According to vdW-DF3-opt1, K3ZnF6 in P-1 has a density of states within about 0.2 eV of the Fermi energy of 0.987 states/eV per atom.

At the SevenNet-l3i5 (machine-learned potential) level, AlIn4Sb4As in Imm2, No. 44 shows a bulk modulus of 41 GPa.

At the r²SCAN level, TiW3N4 in P-6m2 shows a density of states within about 0.2 eV of the Fermi energy of 0.364 states/eV per atom.

At the r²SCAN level, PtAgSrSi2 in I-4m2, No. 119 shows an electrical resistivity at 300 K of 23.0 uOhm cm.

At the r²SCAN level, Ga2AlPBi2 in Imm2 shows a heat of formation of -0.12 eV/atom.

According to SCAN+rVV10, HfVS3Se in P3m1, No. 156 has a V/N of 20.8 Å³ per atom.

At the HSE level, TiWN2 in I41/amd shows a density of states within about 0.2 eV of the Fermi energy of 0.430 states/eV per atom.

At the GGA-PBEsol level, RuNbGe in P-6m2, No. 187 shows a density of states within about 0.2 eV of the Fermi energy of 0.497 states/eV per atom, an average band velocity magnitude at EF of 5.698 10⁵ m/s, a Hill shear modulus of 93.38 GPa, a Hill Young's modulus EH of 246.5 GPa, an elastic stiffness constant C11 of 410.3 GPa and an elastic stiffness constant C12 of 228.4 GPa.

According to LDA, Ag2SrS2 in P-3m1, No. 164 has a conduction-band effective mass of 0.14 m0.

According to LDA, Sn2In2Ca in P-3m1, No. 164 (constrained to the CaIn2Ge2 lattice) has a density of states within about 0.2 eV of the Fermi energy of 0.182 states/eV per atom.

At the SevenNet-l3i5 (machine-learned potential) level, ZnRh2Sr in R-3m, No. 166 (remark: without LO-TO splitting) shows a highest Γ-point phonon frequency of 266 cm^-1.

At the HSE level, YTl2InCl6 in R3 shows an elastic stiffness constant C13 of 11.62 GPa, an elastic stiffness constant C33 of 13.54 GPa, an elastic stiffness constant C44 of 5.35 GPa, an isotropic Poisson ratio (VRH) of 0.377, a longitudinal sound velocity vl (polycrystalline) of 2.249 km/s and a polycrystalline transverse sound velocity of 0.999 km/s.